First-principles data

Crystal, Symmetry, Case, Method, Remark, Result, measured
L12 FePd3, No. 221, "substitutional lead impurity at the palladium site (PbPd), 1 of 24 replaced", PBEsol, -, average DOS within approximately ±0.4 eV of the Fermi level 1.033 states/eV per atom; spin polarisation in the vicinity of the Fermi level -57.65 %; largest single-site spin moment (m_max) 3.332 μB, -
Pb2CdSSe2, I4mm, "(100) surface, 8.4 Å film", HSE06, -, surface energy 0.17 J/m2, -
Sr2FeAs2O6, No. 12, "neutral vacant strontium site (VSr), pure-element reservoirs, 33-atom supercell", HSE06, doubtful: it includes the strain energy of another functional's geometry, energy of formation 4.42 eV, -
Mo3VS6Se2, P-6m2, "neutral Se vacancy, 36-atom cell", HSE06, -, calculated E_LUMO − E_HOMO 0.000 eV, -
Mg2ZnGa9, No. 123, "substitutional tin impurity at the magnesium site (SnMg), 1 of 4 replaced", HSE06, -, average DOS within approximately ±0.4 eV of the Fermi level 0.311 states/eV per atom, -
FrCuF3(1 0 0) slab, No. 140, 6.6 Å slab, PBEsol, -, surface energy 0.19 J/m2, -
HfTiNbPd(1 1 0) slab, No. 99, 11.5 Å slab, r2SCAN+D3(BJ)-ATM, -, electron work function 4.13 eV, -
Y5Ir2, No. 2, "substitutional palladium impurity at the iridium site (PdIr), 1 of 8 replaced", MACE-MPA-0 (machine-learned potential), -, substitution energy 0.35 eV, -
ZrTi2Al5, I4/mmm, "Sn substituting for Al (next to 8 Al and 4 Zr), 1 in 25", BEEF-vdW, -, average DOS within approximately ±0.4 eV of the Fermi level 0.537 states/eV per atom, -
Y6Ge2SnSe3, No. 2, -, PBEsol, -, average DOS within approximately ±0.4 eV of the Fermi level 0.309 states/eV per atom, -
Zr4SnC2Sb, No. 187, "neutral hydrogen interstitial (H_i), 32-atom host supercell", BEEF-vdW, -, average DOS within approximately ±0.4 eV of the Fermi level 0.428 states/eV per atom, -
TaV4Mo5(1 0 1) slab, No. 123, 9.0 Å slab, PBEsol, -, surface energy 3.26 J/m2, -
Li2IrCl6, R-3, "S substituting for Cl, 16.7% S", r2SCAN+rVV10, -, average DOS within approximately ±0.4 eV of the Fermi level 0.058 states/eV per atom; spin polarisation in the vicinity of the Fermi level -47.22 %; M_tot per cell 2 μB; largest single-site spin moment (m_max) 0.724 μB, -
TaNbMo2, No. 35, -, PBEsol, -, average DOS within approximately ±0.2 eV of the Fermi level 0.672 states/eV per atom; mean Fermi speed 5.979 10⁵ m/s; Hill shear modulus 86.42 GPa; E_Hill 230.9 GPa; polycrystalline Poisson's ratio ν (Hill average) 0.336; polycrystalline longitudinal sound velocity 5.439 km/s, -
Ti3VPd8, No. 12, -, SevenNet-0 (machine-learned potential), -, mean atomic volume 15.3 Å3/atom, -
In2Ga3P5, No. 119, -, HSE06, -, calculated smallest direct gap 1.938 eV, "Ga0.6In0.4P (alloy, F-43m): band gap = 1.85 eV (approximate, 30-35 nm film made by In ion implantation into GaP(111) and annealing)"